Calculated properties

When a shorted FeCAP made of (001)-oriented Pca21 Hf₀.₅Zr₀.₅O₂ and Rh(110) electrodes (8 cation planes thick, ordered alloy, fcc Rh strained to fit the film, abrupt single-domain model, polarization counted from cubic fluorite, polarized from bottom to top, with one O moved from the film's outermost layer into the electrode at the top interface, one per 79 Å², neutral cell, planes counted from the interface that the polarization points away from) is calculated with r2SCAN+rVV10 (remark: not checked against measurements), the defect-induced band shift relative to the Fermi level in cation plane 1 is -0.10 eV, the defect-induced band shift relative to the Fermi level in cation plane 2 is -0.15 eV, the defect-induced band shift relative to the Fermi level in cation plane 3 is -0.23 eV, the defect-induced band shift relative to the Fermi level in cation plane 4 is -0.31 eV, the defect-induced band shift relative to the Fermi level in cation plane 5 is -0.38 eV and the defect-induced band shift relative to the Fermi level in cation plane 6 is -0.44 eV. When a shorted FeCAP made of (001)-oriented Pca21 Hf₀.₅Zr₀.₅O₂ and Mo(110) electrodes (8 cation planes thick, ordered alloy, bcc Mo strained to fit the film, abrupt single-domain model, polarization counted from cubic fluorite, polarized from bottom to top, with one O vacancy between cation planes 3 and 4 from the bottom, on a site that is threefold in the bulk, one per 79 Å², neutral cell, planes counted from the interface that the polarization points away from) is calculated with r2SCAN+rVV10 (remark: not checked against measurements; the defect is spread over several sites), the defect-induced band shift relative to the Fermi level in cation plane 1 is -0.23 eV, the defect-induced band shift relative to the Fermi level in cation plane 2 is -0.49 eV, the defect-induced band shift relative to the Fermi level in cation plane 3 is -0.53 eV, the defect-induced band shift relative to the Fermi level in cation plane 4 is -0.47 eV, the defect-induced band shift relative to the Fermi level in cation plane 5 is -0.31 eV and the defect-induced band shift relative to the Fermi level in cation plane 6 is -0.15 eV. When the short-circuited TiN(111)/Pca2_1-Hf₀.₅Zr₀.₅O₂(001)/TiN(111) heterostructure with each electrode terminated by its Ti plane (8 cation planes thick, ordered alloy, rock-salt TiN strained to fit the film, abrupt single-domain model, polarization counted from cubic fluorite, polarized from bottom to top, with one O vacancy between cation planes 6 and 7 from the bottom, on a site that is fourfold in the bulk, one per 79 Å², neutral cell, planes counted from the interface that the polarization points away from) is calculated with r2SCAN+rVV10 (remark: not checked against measurements; the film became distorted at an interface), the defect-induced band shift relative to the Fermi level in cation plane 1 is -0.01 eV, the defect-induced band shift relative to the Fermi level in cation plane 2 is -0.01 eV, the defect-induced band shift relative to the Fermi level in cation plane 3 is -0.01 eV, the defect-induced band shift relative to the Fermi level in cation plane 4 is 0.00 eV, the defect-induced band shift relative to the Fermi level in cation plane 5 is 0.00 eV and the defect-induced band shift relative to the Fermi level in cation plane 6 is 0.07 eV. When a shorted capacitor of polar (Pca21) Hf0.5Zr0.5O2 (111) between Pt(111) electrodes (6 cation planes thick, ordered alloy, fcc Pt strained to fit the film, abrupt single-domain model, polarization counted from cubic fluorite, polarized from bottom to top, with one O vacancy just under cation plane 2 from the bottom (by its place in the cubic fluorite), on a site that is threefold in the bulk, one per 45 Å², neutral cell, planes counted from the interface that the polarization points away from) is calculated with r2SCAN+rVV10 (remark: not checked against measurements; an electrode reconstructed; the defect is spread over several sites), the defect-induced band shift relative to the Fermi level in cation plane 1 is -0.60 eV, the defect-induced band shift relative to the Fermi level in cation plane 2 is -0.51 eV, the defect-induced band shift relative to the Fermi level in cation plane 3 is -0.44 eV, the defect-induced band shift relative to the Fermi level in cation plane 4 is -0.27 eV, the defect-induced band shift relative to the Fermi level in cation plane 5 is -0.20 eV and the defect-induced band shift relative to the Fermi level in cation plane 6 is -0.12 eV.